Simulation summary

| Crystal | Case | Functional | Remark | Bader charge on C in the ground state [e] | Bader charge on core-ionised C, counting the hole's positive charge [e] | Bader electron gain ΔN of the adsorbate in response to core ionization (overestimates the transferred charge) | Highest minus lowest initial-state C 1s core-level shift (CLS) among like atoms [eV] |
|---|---|---|---|---|---|---|---|
| hydroxylated α-Al2O3(0001) substrate with 5.1 × 10¹⁴ terminal and 5.1 × 10¹⁴ bridging OH groups per cm² | C atom (bonded to H and 2 C; one of 5 alike) of intact adsorbed aniline, areal coverage of 0.73 per square nanometer | r2SCAN on r2SCAN+rVV10 geometries | at best metastable, as a reacted form is lower; a bond of the surface opens | -0.11 | -1.23 | 0.09 | 0.18 |